compound, space group, case, method, remark, result
orthorhombic GeSiC3, "Imm2, #44", under an applied pressure of 2.5 GPa, r2SCAN, -, volume 10 Å³ per atom
rhombohedral BaCdSeTe, "R3m, #160", -, PET-MAD-S 1.6 (machine-learned potential), -, volume 32 Å³ per atom
SnPtS4, Imma, -, r2SCAN, -, density 5.501 g/cm³; mean distance to the nearest neighbour 2.426 Å; lattice constant a 7.146 Å; lattice constant b 7.352 Å; lattice constant c 10.16 Å; mean distance from the S site to its 3 nearest neighbours 2.484 Å
monoclinic CoNi4Si10, "C2/m, #12", -, r2SCAN+rVV10, doubtful: it includes the strain energy of another functional's geometry, energy of formation -0.4 eV per atom
Si3As4, P-43m, -4.5% uniaxial strain along [111], r2SCAN, without LO-TO splitting, top optical phonon 442 cm⁻¹
Hf3ZrC2S2, P-3m1, -, PBEsol, -, density of states within about 0.4 eV of the Fermi level 0.199 states/eV per atom; energy relative to the P3m1 order -0.015 meV/atom
trigonal InMnGaBr6, "P312, #149", -, MS2, -, volume 32 Å³ per atom
C2Cl4N3P, Cmcm, at 1 GPa, r2SCAN+rVV10, -, volume 18 Å³ per atom